Simulation summary

crystal; symmetry; case; method; remark; result
wurtzite GaN; P63mc, #186; (Mn_Ga + Sc_Ga) complex, charge 0, spin 2, about Cs symmetry, nucleus: Sc with 4 N at 2.05 to 2.09 Å, part of the defect, 3.17 Å from the atom with the most spin; HSE06; transition-metal guests' couplings missed their lab check; "isotropic ⁴⁵Sc hyperfine coupling a 0.69 MHz; axial ⁴⁵Sc hyperfine coupling b (A∥ = a + 2b) 0.57 MHz"
hydroxylated rutile SnO2(110) at terminal and bridging OH coverages of 4.7 and 4.7 per nm²; -; "reaction O-Sn(tBu)(NMe2)2* + H2O → O-Sn(tBu)(NMe2)(OH)* + HNMe2 (co-reactant's ligand exchange; following O-H* + Sn(tBu)(NMe2)3 → O-Sn(tBu)(NMe2)2* + HNMe2; the grafted Sn is bonded to one O of the surface), 1.29 nm² cell"; rev-vdW-DF2//r2SCAN+rVV10; "r2SCAN+rVV10 missed its lab check on barriers; a lower path may exist; sensitive to the slab's thickness"; "activation barrier (from the adsorbed state) 0.44 eV; transition-state energy (relative to the separated reactants) -0.14 eV"
monoclinic ZrO2(-111), initially bare, with O replaced by 2 F at 10.5 per nm²; -; recoil ejection of ZrF from the surface, kick along the outward normal to the group ZrF as a whole with ligands that it shared with its neighbours, which has 3 Zr-O, 4 Zr-F and 1 F-Zr bonds to the surface and whose Zr lies 4.33 Å below the highest atom, 1.33 nm² cell at 0 K; r2SCAN+rVV10 on r2SCAN geometries; not checked against measurements; frozen-atom removal energy (to take neutral ZrF far away with every atom frozen) 21.87 eV
zircon-type HfSiO4; -; (P_Si + Y_Hf) complex, charge -1, spin 1/2, about C1 symmetry, nucleus: O with 1 P at 1.61 Å and 2 Hf at 2.19 to 2.30 Å, 1.61 Å from the atom with the most spin; r2SCAN on HSE06 geometries; "this charge is never the stable one; in a test radical the isotropic part was over 25% off the all-electron value"; "isotropic ¹⁷O hyperfine coupling a -31.8 MHz; axial ¹⁷O hyperfine coupling b (A∥ = a + 2b) -5.41 MHz"